DFT results

Formula & Symmetry & Case & Theory & Remark & Result \\
\hline
zincblende ZnSe & F$\bar{4}$3m & Se-site P, net spin 1 μB at charge 0 and 0 μB at charge -1 & r²SCAN & depends on the cell's size & generalised configuration coordinate offset ΔQ between the 0 and -1 charge states 1.23 amu^½ Å; ΔR$_{max}$ between charge states 0 and -1 0.05 Å \\
(2×1)-reconstructed Si(100) surface with each dimer atom capped by a single Cl & - & etch step (*Si)2(*SiCl)SiCl + ClF3(g) → (*Si)2SiClF + *SiCl(ClF2) (ClF3 breaking the Si-Si dimer bond), 1.18 nm² cell & rev-vdW-DF2//r2SCAN+rVV10 & not checked against measurements & adsorption energy ΔE$_{ads}$ of the unreacted species (more negative = more strongly bound) -0.31 eV; energy of reaction (infinitely separated reactants to product) -1.43 eV; reaction energy at the most favourable site found (product relative to separated reactants) -3.58 eV \\
Si$_{0.5}$Ge$_{0.5}$(100) with Si–OH and Ge–H on every dimer, alternating sides along the dimer row & - & surface Si atom (bonded to 2 Si and Ge, and to F of the adsorbate; 2.9 Å below the adsorbate-free surface's top heavy atom) beside reacted ClF3 (split into Cl (on Si) and 3 × F (on Si)), coverage 0.82 per nm² & r2SCAN on r2SCAN+rVV10 geometries & one random arrangement of the alloy; other products may be lower & Si Bader charge (ground state) 0.91 e; Bader charge of Si with the core hole (hole charge included) -0.06 e \\
the aqueous cleavage of the Ge-Ge bond of GeH(OH)2-GeH3 (a cluster model of germanium) by F⁻ with NH4⁺ & - & 3 further explicit waters, etchant at 1 mol/L, its parts already together, direct path with no adduct & ωB97M-V/SMD//B3LYP-D4 & this method missed its lab check & relative Gibbs energy of the pre-reactive complex (25 °C, separated reactants as zero) 21.2 kJ/mol; ΔG(TS1) vs. separated reactants (Ge-F forms, Ge-Ge breaks, 25 °C) 114.8 kJ/mol; intermediate free energy referenced to the free reactants (bond broken, entering group bonded to the centre, 25 °C) 107.8 kJ/mol; TS2 free energy referenced to the free reactants (H-transfer step, T = 25 °C) 125.0 kJ/mol; ΔG$_{PC}$ relative to isolated reactants (T = 25 °C) 17.6 kJ/mol \\
the reaction AlH3(N(CH3)3)* → AlH2(N(CH3)3)* + H* on Al-terminated Al3Ti(110) precovered with 17.9 Ti per nm² & - & 1.4 nm² cell & harmonic transition-state theory on r2SCAN+rVV10//rev-vdW-DF2 & the same calculation in rev-vdW-DF2 missed its lab check on clean surfaces' barriers; may include the slab's own magnetism; the program warned about an electronic state; an adsorbed state may be short-lived; it may split as it lands; the surface itself rearranges; may be too fast, as any rise to the separated fragments isn't counted & log₁₀ of the forward rate constant k$_{f}$ (s⁻¹) at 200 °C 13.0; log₁₀ of the forward rate constant k$_{f}$ (s⁻¹) at 300 °C 13.1; log₁₀ of the forward rate constant k$_{f}$ (s⁻¹) at 400 °C 13.1 \\
a-In–Ga–Zn–O with cation ratio In:Ga:Zn = 3:1:1 & - & Ga atom (bonded to 4 O; 3.80 Å from the defect) at an O vacancy holding two H (charge 0; as two H on metals; the missing O was bonded to 4 In; nearest metals In at 2.1 Å, In at 2.2 Å, In at 2.4 Å, In at 2.6 Å and In at 3.8 Å) & HSE06 on r2SCAN geometries & such values missed their lab check; a learned potential made the glass; the structure isn't a minimum in HSE06 & ⁷¹Ga quadrupolar coupling constant C_Q 25.3 MHz \\
6-atom Bi nanocluster on Mo(110) with O occupying threefold hollows in a (2×1) superstructure at 50% of a monolayer & - & lowest form found, unreacted with the surface & RPBE & the same calculation in r2SCAN+rVV10 missed its lab check; a larger cell may hold a lower, longer shape; a cluster changed between flat and heaped in this method; the flat form isn't level & energy released per atom when isolated adatoms aggregate into the cluster (positive if exothermic) -0.11 eV; E$_{b}$/n relative to isolated gas-phase atoms (positive = bound) 2.14 eV; E_4 + E_2 − E$_{N}$ (adsorbed clusters, N the total number of atoms) -0.05 eV; E_3 + E_3 − E$_{N}$ (adsorbed clusters, N the total number of atoms) -0.35 eV \\
diffusion of the pair of substitutional In and a vacancy on Al sites along the Σ5 (310)[001] symmetric tilt grain boundary in L12 Al3Sc & - & - & r²SCAN & not checked against measurements & defect segregation energy with respect to bulk Al$_{3}$Sc (negative = bound) -1.33 eV \\
ScAl & Pm$\bar{3}$m & vacancy-assisted Nb migration, on Al's site, paired with a vacancy of Al & optB86b-vdW on r2SCAN geometries & the same calculation in r2SCAN missed its lab check; the whole cell distorts, so it may depend on the cell's size; an upper bound & activation energy for diffusion with a frozen-in vacancy concentration 2.79 eV \\
a-In–Ga–Zn–O with cation ratio In:Ga:Zn = 10:1:1 & - & In atom (bonded to 6 O at 2.09 to 2.31 Å) (the higher in coupling of 2 such), defect-free, quenched sample 5 & LAK on r2SCAN geometries & such values missed their lab check, which had only other elements; a learned potential made the glass & QCC C_Q for In-115 206 MHz \\
reaction Hf(NH2)CpCl3* → Hf(NH2)CpCl2* + Cl* on Hf/N-terminated HfN(100) & - & - & rev-vdW-DF2 & this method puts whole depositions too far uphill & reaction energy relative to isolated adsorbed species, without coadsorbate interactions -0.58 eV \\
one Br atom on a free-standing graphene sheet with the six carbons of one ring removed & - & where it lands & r2SCAN+rVV10 & - & distance from the midplane of the sheet 0.00 Å; AIM atomic charge q(Br) 0.29 e; m_Br within the PAW augmentation sphere 0.01 μ_B; nearest-neighbor distance from guest Br to sheet C 1.91 Å; maximum displacement d$_{max}$ of any atom in the sheet 0.12 Å; total m$_{spin}$ 1 μ_B \\
gas-phase conversion of ZrF$_{4}$ to Zr(SiCl$_{3}$)F$_{3}$ via silylation by Si$_{2}$Cl$_{6}$ with release of SiCl$_{3}$F & - & - & ωB97M-V//ωB97X-D3(BJ) & not checked against measurements; an atom bridges the metal and another atom in the product & enthalpy of reaction at 298 K 69.2 kJ/mol; reaction Gibbs energy Δ$_{r}$G at 100 °C and 1 bar 59.1 kJ/mol; reaction Gibbs energy Δ$_{r}$G at 200 °C and 1 bar 56.3 kJ/mol; reaction Gibbs energy Δ$_{r}$G at 300 °C and 1 bar 53.4 kJ/mol; reaction Gibbs energy Δ$_{r}$G at 400 °C and 1 bar 50.6 kJ/mol \\
monoclinic ZrO$_{2}$ & P2$_{1}$/c & defect pair of Zr-site Nb and an O vacancy, charge 0, spin 1/2, on the O site with 4 Zr at a mean 2.21 Å, about C1 symmetry, nucleus: Zr with 6 O at 2.04 to 2.25 Å, 3.46 Å from the atom with the most spin & DD-PBE0 on HSE06 geometries & - & spin density integrated over the atom's Voronoi cell 0.005 electrons \\
reaction CHCHC* → CHC* + CH* on Ru/Si-terminated CsCl-type RuSi(110) precovered with 14.4 Si per nm² & - & 0.97 nm² cell & harmonic transition-state theory on optB88-vdW//rev-vdW-DF2 & the same calculation in rev-vdW-DF2 missed its lab check on clean surfaces' barriers; the surface itself rearranges; an adsorbed state may be short-lived; the barrier may be far too high, as the path may not begin at the reactant's lowest pose; the products may have a lower form, or attract & log10 k$_{b}$ (s⁻¹ per site, unit coverages) at 300 °C -5.3 \\
InSb (F-43m) with C on 1.56% of the Sb sites (2.3×10²⁰ cm⁻³) & - & periodic array of neutral dopants, at the undoped r2SCAN+rVV10 lattice, no spin-orbit coupling & r²SCAN & not checked against measurements; the doped cell's gap is inverted & VBM shift upon doping, with host-core alignment 0.004 eV; remaining spectral weight at the top of the valence band 98 %; C contribution to the valence band maximum 0.6 %; dopant-induced CB edge shift (host-core reference) -0.124 eV; unfolded weight at the conduction band edge E$_{c}$ 88 %; proportion of the CBM wavefunction residing on C 1.8 % \\